According to rev-vdW-DF2, the band of the Si-O stretch of OH bonded to Hf and Si (one mode per cell) at the reacting site before the step O-H* + O-HfI3* → (O)2HfI2* + HI (earlier: HfI4 binds at O-H and loses I as HI) on a-SiO$_{2}$ (4.1 OH/nm²) (slab model with a cell area of 1.5 nm²) (remark: such values missed their lab check in r2SCAN+rVV10; one small patch, and a learned potential made the glass) has a harmonic wavenumber of 844 cm-1.